Calculated properties

HSE06 on r²SCAN+rVV10 geometries gives monolayer NbOCl$_{2}$ in the NbOI$_{2}$ structure (uniaxially strained by -2% along the M–O chains, halogen-bridged direction fixed, relaxation started from a polar structure) (remark: not checked against measurements; it has no polar well) a theoretical band-gap energy of 1.80 eV.
r²SCAN on HSE06 geometries predicts that the Hf-Hf pair ($\mathrm{Hf_{Al}}$–$\mathrm{Hf_{Al}}$) in wurtzite AlN (space group P6$_{3}$mc) (charge +1, spin 1/2, about Cs symmetry, nucleus: Al with 4 N at 1.86 to 1.90 Å, 3.15 Å from the atom with the most spin, mean of 2 alike) has a quadrupole coupling constant C$_{Q}$(²⁷Al) of -3.56 MHz and an integrated spin magnetization in the atom's Voronoi volume of 0.005 electrons.
ωB97M-V//r²SCAN+rVV10 gives XeF$_{2}$ on OH/H-terminated Ge(100)-(2×1), one of each per dimer, with the OH groups all on one side of the dimer row (undissociated, 0.78 molecules/nm²) (remark: not checked against measurements; at best metastable, as a reacted form is lower in r2SCAN+rVV10) an adsorption energy, defined as E(adsorbate/surface) − E(surface) − E(free adsorbate) of -0.48 eV.
GGA-PBEsol gives the band of the C-C stretch of CH3 bonded to C (mixed with the N-C stretch of CH2 bonded to C and N; the lower in wavenumber of 2 such; 2 modes per cell) at the reacting site after the step N-H* + Hf(NEtMe)4 → N-Hf(NEtMe)3* + HNEtMe on (101) surface of α-cristobalite SiO$_{2}$ with 4.9 NH$_{2}$ groups per nm² (cell area 1.6 nm²) (remark: not checked against measurements; one of several forms of this termination; the product may have lower forms; rough, from few k-points) an infrared intensity per cell, sum of the two in-plane polarizations of 120 km/mol.
LAK on r²SCAN geometries gives a Zn atom (bonded to 4 O; 3.28 Å from the defect) at an O vacancy (charge +2; the missing O was bonded to 2 In, 1 Ga and 1 Zn; nearest metals Ga at 2.1 Å, In at 2.3 Å, Zn at 2.6 Å, In at 3.1 Å and Zn at 3.3 Å) in amorphous In-Ga-Zn-O (In:Ga:Zn = 1:2:1) (remark: such values missed their lab check; a learned potential made the glass) a ⁶⁷Zn C_Q of 15.5 MHz.
r²SCAN predicts that the fcc Cu(111) / L12 Ni3Si(111) junction (listed bottom to top, 4:1 surface-cell match, strain ≤ 1.6%, close-packed rows parallel) (remark: an idealized interface) has a d$_{⊥}$ between lower Cu and upper Ni$_{3}$Si of 2.06 angstrom, a d$_{min}$(Cu–Si) across the lower Cu/upper Ni$_{3}$Si interface of 2.55 angstrom and a d$_{min}$(Cu–Ni) across the lower Cu/upper Ni$_{3}$Si interface of 2.49 angstrom.
r²SCAN ΔSCF on r²SCAN+rVV10 geometries gives a Ta atom (in C8H24N4Ta; bonded to 4 N, and to 2 O of the surface) of the adsorbed product of the step O-H* + Ta(NMe2)5 → O-Ta(NMe2)4* + HNMe2 on hydroxylated monoclinic HfO2(-111), with 2.3 terminal OH and 2.3 bridging OH per nm² (coverage 0.76 per nm²) (remark: its lab check passed, but had no case like this; its calibration, in a metal, may not carry over; the product may have lower forms; less sure for a transition metal in a compound) a BE(Ta 4f7/2) relative to E$_{vac}$ of the surface prior to adsorption (single-line experimental calibration) of 30.17 eV.
r²SCAN predicts that N1 Zr1 (space group Fm$\bar{3}$m) (tensile axis ∥ [111], all other σ$_{ij}$ = 0) has a Young's modulus E in the linear elastic regime of 327 GPa.
r²SCAN+rVV10//rev-vdW-DF2 predicts that the reaction Al(iPr-amd)I* → Al(iPr-amd)* + I* on Al-terminated Ni2Al3(10-11) (iPr-amd: N,N'-diisopropylacetamidinate) (remark: the same calculation in rev-vdW-DF2 missed its lab check) has an intrinsic activation energy of the surface step, from the adsorbed reactant of 0.59 eV.
RPBE//rev-vdW-DF2 gives the ALD surface step H$_{2}$O* + F* → HF* + OH* on Rh(111) with 11.9 nm⁻² of preadsorbed F (surface cell area 1.01 nm²) (remark: the barrier may be too low, as DFT didn't follow the whole path; it binds differently on the clean surface) a coverage-induced shift of the transition-state energy from its clean-surface value, both relative to the gas phase of 1.64 eV.
r²SCAN+rVV10 predicts that a ferroelectric Pca2_1 HfO$_{2}$(001) film sandwiched between W(110) electrodes under short-circuit conditions (8 cation planes thick, bcc W strained to fit the film, abrupt single-domain model, polarization counted from cubic fluorite, with 1/2 O added and 1/2 H added for each outermost cation at its top interface, polarized toward the top interface, at the interface that the polarization points toward) (remark: not checked against measurements) has an areal number density of film H to electrode W contacts of 6.4 per nm², a shortest H(film)–W(electrode) distance of 1.78 angstrom, an average H–W contact length (H in the film, W in the electrode) of 1.85 angstrom, an areal number density of film O to electrode W contacts of 19.1 per nm², a shortest O(film)–W(electrode) distance of 2.08 angstrom and an average O–W contact length (O in the film, W in the electrode) of 2.19 angstrom.
HSE06 on r²SCAN geometries gives I_Se-doped wurtzite CdSe (P63mc, 6.25% of Se sites, 1.1×10²¹ cm⁻³) (without spin-orbit coupling, r2SCAN+rVV10 cell size and shape kept as before doping, periodically spaced neutral dopants) (remark: not checked against measurements) an E$_{F}$ − E$_{CBM}$ of the pure host at equal electron concentration with a homogeneous compensating background charge of 1.591 eV.
rev-vdW-DF2 gives the band of the O-H stretch of weakly hydrogen-bonded OH bonded to Si (2 modes per cell) at the reacting site after the step O-H* + HfCl4 → O-HfCl3* + HCl on Si$_{0.5}$Ge$_{0.5}$(100) with OH at each dimer's Si site and H at its Ge site, arranged on alternate sides of the dimer row (cell area 1.2 nm²) (remark: one random arrangement of the alloy; the product may have lower forms) a mean length of the bonds involved in the stretch of 0.974 angstrom.
PBEsol on rescaled r²SCAN geometries gives Br at a vacancy trap on the N sublattice of N1 Ta2 (space group P$\bar{3}$1m) (energetically preferred site on the N sublattice) (remark: not checked against measurements; the lowest interstitial has a host atom off its site, which may take a high barrier to reach; in the undisturbed crystal it would dissolve less, bind to vacancies more strongly and perhaps move faster; the small cell strains the interstitial, raising its energy) a log10 of the vacancy-to-host-atom ratio at which half of the bromine is trapped at 100 °C of -31.9, a log10 of the vacancy-to-host-atom ratio at which half of the bromine is trapped at 400 °C of -17.6 and a log10 of the vacancy-to-host-atom ratio at which half of the bromine is trapped at 800 °C of -10.9.
HSE06 gives single K adatom on a freestanding 1T-SnSe$_{2}$ monolayer (remark: depends on the cell's size; not checked against measurements) a ΔH$_{f}$(q = 0) vs bcc K of -1.79 eV.
rev-vdW-DF2 gives the transition state for diffusion of O into the Si-terminated IrSi(011) surface (axes b < a < c, the most weakly bound atom of an adsorbed layer of 10.2 O atoms/nm² (8 per cell), with the others left on the surface, between its most stable site on the surface and that up to 2.15 Å deep) (remark: the layer reconstructs the surface, and other reconstructions may be lower; a whole plane shifted sideways, so it may depend on the slab's size; the highest saddle may be that of a move along the surface; the saddle leads to a state with a displaced host atom) a largest shift in a host atom's position caused by all oxygen atoms in the cell of 3.46 angstrom and a host-lattice strain energy per cell due to all O atoms of 12.49 eV.
r²SCAN gives substitutional vanadium on the Ta site in N1 Ta1 (space group P$\bar{6}$m2) a net Bader charge of vanadium of 1.26 e, an atomic magnetic moment of vanadium of 0 Bohr magnetons, a relaxation volume of -3.9 Å³, a shortest V-N interatomic distance of 2.21 angstrom and a shortest V-Ta interatomic distance of 2.85 angstrom.
HISS predicts that a Si dangling bond with three N back-bonds plus an added O atom near the interface between Si$_{3}$N$_{4}$ and the polar faces of Al$_{0.25}$Ga$_{0.75}$N (1.0 Å from the N-face Al$_{0.25}$Ga$_{0.75}$N (000$\bar{1}$) interface (interface 2) into the amorphous Si$_{3}$N$_{4}$) (remark: one site in one model; the site was built around H, so may be tight; a lower structure may be missing; the passivant also bonds to other atoms; its rebonding leaves an atom further out short of a bond; not checked against measurements) has a dissociation energy for release of a free O atom, defect charge q = +1 in both initial and final states of 5.48 eV, a binding energy relative to an isolated O atom (positive if bound) with the Fermi level at the valence band maximum of Al$_{0.25}$Ga$_{0.75}$N of 5.48 eV and a BE w.r.t. free O atom (positive = bound, midgap E$_{F}$ in Al$_{0.25}$Ga$_{0.75}$N) of 5.48 eV.
LC-ωPBE-D3(BJ)/SMD//B3LYP-D4 gives the aqueous scission of the germanium–silicon bond in Ge(SiH$_{3}$)$_{2}$(OH)-SiH$_{3}$ (a molecular model for SiGe) by HF in the presence of H$_{3}$O⁺ (direct reaction with 1 M pre-associated etchant without forming an adduct, 3 extra explicit solvent waters) (remark: this method missed its lab check; the change with temperature is unreliable; ωB97M-V's barriers for Ge and SiGe are far above those from measured etch rates) a per-bond log10 TST rate (rate in s⁻¹) for 1 M preassociated etchant at T = 80 °C of -14.8.
ωB97X-D3(BJ) predicts that the transition state of the gas-phase protolysis Mo((CH3)3CN)2(N(CH3)2)2 + CH3CH(CH3)OH → Mo(CH3CH(CH3)O)((CH3)3CN)2(N(CH3)2) + HN(CH3)2 (singlet reaction channel) has a r(H–N) for the bond being formed of 1.42 angstrom and a Mayer bond order (MBO) of the H–N bond being formed of 0.27.
HSE06 gives a Ga vacancy near the interface of SiO2 on the polar faces of GaN (3.3 Å into the GaN from interface 1, the Ga face, (0001), of GaN against SiO2, at a site bonded to 4 N) (remark: one site in one model; the defect moves or rebonds away from this site; this method missed its lab check; includes rebonding) a vertical charge transition level above the GaN VBM (charge +3 → +2) of 1.96 eV, a Franck-Condon relaxation energy in charge state +2 after the vertical transition from +3 of 1.17 eV, a vertical charge transition level above the GaN VBM (charge +2 → +3) of -0.18 eV, a Franck-Condon relaxation energy in charge state +3 after the vertical transition from +2 of 0.97 eV and a ΔQ (+3/+2) of 7.6 amu^½ Å.
r²SCAN+rVV10//rev-vdW-DF2 predicts that CH$_{3}$CH$_{2}$OH* dissociation to CH$_{3}$CHOH* and H* on the Mo(110) surface with 2.3 preadsorbed EtCp ligands per nm² (surface cell area 1.75 nm²) (remark: not checked against measurements) has a reaction energy E$_{rxn}$, non-interacting separate adsorbates of -0.71 eV.
PBEsol ΔSCF on r²SCAN+rVV10 geometries gives an I atom (bonded to Hf, and to Ti of the surface; one of 3 alike) of intact adsorbed HfI4 on bare anatase TiO2(101) (coverage 0.86 per nm²) (remark: its lab check passed, but had no case like this) a BE(I 3d5/2) relative to E$_{vac}$ of the surface prior to adsorption (single-line experimental calibration) of 624.48 eV.
HSE06 on r²SCAN geometries predicts that a Zn atom (neighbours O at 1.95, 2.00 and 2.00 Å; H at 1.73 Å; nearest metal Ga at 2.93 Å; 1.73 Å from the defect) at an O vacancy holding one H (charge +1; as H on metal; the missing O was bonded to 1 Ga and 3 Zn; nearest metals Zn at 1.7 Å, Zn at 2.0 Å, Ga at 2.1 Å, Zn at 2.9 Å and Ga at 3.4 Å) in non-crystalline Ga-Zn oxide of metal composition Ga:Zn = 1:1 (remark: such values missed their lab check; a learned potential made the glass) has a ⁶⁷Zn C_Q of 25.1 MHz and an asymmetry parameter of the nuclear quadrupole interaction of 0.47.
r²SCAN molecular dynamics predicts that the recoil ejection of Cl from the surface of HCl-modified H-Si(110) (originally one H on each top Si, 3.2 HCl/nm² added) (primary knock-on atom Cl in the topmost position, 1 Cl–Si bond to the slab, directed along the normal toward vacuum, 1.25 nm² cell, 0 K) (remark: this method missed its lab check on differences between elements' cohesive energies; may be off, as the trajectory didn't conserve energy well; from the kinematics of one elastic head-on hit from behind, so not a sputtering threshold) has a minimum He projectile energy E$_{min}$ for the threshold recoil of 14.5 eV, a minimum Ne projectile energy E$_{min}$ for the threshold recoil of 5.74 eV, a minimum Ar projectile energy E$_{min}$ for the threshold recoil of 5.32 eV, a minimum Kr projectile energy E$_{min}$ for the threshold recoil of 6.35 eV, a minimum Xe projectile energy E$_{min}$ for the threshold recoil of 7.92 eV and a threshold electron energy for knock-on ejection of 79.5 keV.
PBEsol ΔSCF on HSE06 geometries gives a Si atom (bonded to 1 F at 1.61 Å and 3 Si at 2.36 to 2.44 Å; bonded to the added F; 1.1 Å into the Si from the interface) at a Si dangling bond (backed by three Si) with added F (charge 0; 0.3 Å into the Si from the interface) in a stack of Si2N2O on Si(001) (remark: atoms' shifts narrowly missed their lab check; one small model of the interface; the frozen core made Si's shifts 12% too large in test molecules) a BE(Si 2p) − mean BE(Si 2p inside defect-free Si) of 1.11 eV, a Si 2p initial-state shift with respect to the average binding energy in the interior of the silicon without the defect of 0.82 eV and a contribution of final-state effects to ΔE$_{B}$(Si 2p), measured from the mean E$_{B}$ inside the Si without the defect of 0.29 eV.
r²SCAN+rVV10 gives an unsupported 6-cation-layer HfO$_{2}$ ($\bar{1}$11) slab cleaved from the monoclinic P21/c phase (La-doped on Hf sites in a 2×1 cell, 2 La and 1 O vacancy per 87 Å² cell, bare, dopants in the outermost cation layer) (remark: not checked against measurements) a mean change on doping in the bond vectors of cation layer 1, counted from the face near the dopants of 0.35 angstrom, a mean change on doping in the bond vectors of cation layer 2, counted from the face near the dopants of 0.08 angstrom, a mean change on doping in the bond vectors of cation layer 3, counted from the face near the dopants of 0.02 angstrom, a mean change on doping in the bond vectors of cation layer 4, counted from the face near the dopants of 0.01 angstrom, a mean change on doping in the bond vectors of cation layer 5, counted from the face near the dopants of 0.00 angstrom and a mean change on doping in the bond vectors of cation layer 6, counted from the face near the dopants of 0.00 angstrom.
DD-PBE0 gives H_i in a-In-Ga-Zn-O (In:Ga:Zn = 3:1:1) (structure 2, 168 atoms per cell, E$_{F}$ = E$_{C}$, μ = ½E(H$_{2}$)) (remark: a learned potential made the glass; the activation energy is too high, to judge by measurements) a formation plus migration energy for long-range diffusion, from the lowest-energy site, charge state +1 of 0.29 eV.
optB88-vdW//rev-vdW-DF2 predicts that the reaction Ni(EtCp)2(g) → Ni(s) + 2 cyclo[C(CHCH3)CHCHCHCH](g) + H2(g) (remark: this method missed its lab check, putting depositions too far uphill) has a ΔE$_{elec}$ of reaction of 1.38 eV, a ΔG$_{rxn}$ (200 °C, each gas at 1 bar) of -0.32 eV, a ΔG$_{rxn}$ (300 °C, each gas at 1 bar) of -0.61 eV and a ΔG$_{rxn}$ (400 °C, each gas at 1 bar) of -0.90 eV.
HISS predicts that the F-Li pair ($\mathrm{F_{i}}$–$\mathrm{Li_{Ga}}$) in wurtzite GaN (space group P6$_{3}$mc) (total magnetization (μB): 0 for q = -1, 1 for q = -2) (remark: a lower electronic state was found; one vibration describes it poorly; such values missed their lab check) has a Huang–Rhys factor in charge state -1, starting from the geometry of charge state -2 of 90, an energy of the effective phonon mode at charge -1, 1D configuration coordinate for the -1/-2 transition of 29 meV and an energy of the effective phonon mode at charge -2, 1D configuration coordinate for the -1/-2 transition of 38 meV.
r²SCAN ΔSCF on r²SCAN+rVV10 geometries gives a surface Zn atom (bonded to 4 O; 1.3 Å below the adsorbate-free surface's top heavy atom; one of 3 alike) beside reacted AlMe3 (split into C2H6Al (on O) and CH3 (on Zn)) on (0001) face of wurtzite-structure ZnO after hydroxylation, carrying 5.6 OH bridges per nm² (coverage 0.92 × 10¹⁴ cm⁻²) (remark: its lab check passed, but had no case like this; the slab has an unscreened polarization field; the slab's own field lowers the top's lines by roughly 0.2 eV against the substrate's; its calibration, in a metal, may not carry over; other products may be lower) a BE(Zn 2p3/2) relative to E$_{vac}$ of the surface prior to adsorption (single-line experimental calibration) of 1024.39 eV.
r²SCAN gives an In atom (bonded to 5 O at 2.07 to 2.26 Å) in amorphous In-Zn oxide (In:Zn = 2:1) (defect-free, quenched sample 4) (remark: such values missed their lab check, which had only other elements; a learned potential made the glass; the sign means little, as η is near 1) a nuclear quadrupole interaction constant C_Q(¹¹⁵In) of 234 MHz and an asymmetry parameter of the nuclear quadrupole interaction of 0.94.